{"formula": "Ru(0001)-p(2×2)-O (θ = 1/4, hcp sites)", "case": "surface Ru atom (bonded to O and 9 Ru, and to Ga of the adsorbate; 1.1 Å below the adsorbate-free surface's top heavy atom; one of 3 alike) beside reacted GaEt3 (split into C4H10Ga (on Ru) and C2H5 (on Ru)), coverage 0.99 × 10¹⁴ cm⁻²", "xc": "r²SCAN+rVV10", "remark": "other products may be lower", "bond distance R(Ru–O) [angstrom]": 2.02, "Ru-Ru bond length (min) [angstrom]": 2.55, "max. Ru-Ru bond distance [angstrom]": 2.86, "interatomic distance of the Ru-Ga bond (substrate to adsorbate) [angstrom]": 2.72}